PBE gives MnFe4Pt2Ni3 (Pm, monoclinic) a D(E) averaged from about 0.2 eV below to about 0.2 eV above EF of 0.702 states/eV per atom, a spin polarisation in the vicinity of the Fermi level of -41.82 % and a maximum site-projected spin moment of 3.352 Bohr magnetons.